formula, symmetry, theory, remark, result
Ti5Sb, P-62m, r2SCAN, -, formation energy from the elements -0.20 eV/atom
GdPdZn2, Cmcm, r2SCAN, -, volume 18.4 A^3/atom
Ho2V2O7 pyrochlore, -, HSE06, 4f levels left out, calculated minimum direct band gap 2.35 eV
CaMnBi2 intermetallic, P4/nmm, r2SCAN, -, formation energy from the elements -0.51 eV/atom